{"compound": "Cmcm CsCuO(110) on R-3m CuInO2(01-12)", "method": "r2SCAN+rVV10 with HSE06 band edges", "band offset VBM(CsCuO) − VBM(CuInO2) [eV]": -0.298, "band offset CBM(CsCuO) − CBM(CuInO2) [eV]": 0.202}
{"compound": "orthorhombic Ca2Si(011)/monoclinic Cu2GeS3(010) junction", "method": "r2SCAN+rVV10 with HSE06 band edges", "band offset VBM(Ca2Si) − VBM(Cu2GeS3) [eV]": 1.17, "band offset CBM(Ca2Si) − CBM(Cu2GeS3) [eV]": 0.615}
{"compound": "orthorhombic GeS(100)/rhombohedral RbHoO2(10-11) junction, coincidence cell 4", "method": "r2SCAN+rVV10 with HSE06 band edges", "remark": "4f levels left out", "band offset VBM(GeS) − VBM(RbHoO2) [eV]": 0.149, "band offset CBM(GeS) − CBM(RbHoO2) [eV]": -3.23}
{"compound": "trigonal SrMg2As2(0001)/tetragonal XeF2(110) junction", "method": "r2SCAN+rVV10 with HSE06 band edges", "band offset VBM(SrMg2As2) − VBM(XeF2) [eV]": 2.09, "band offset CBM(SrMg2As2) − CBM(XeF2) [eV]": 0.0667}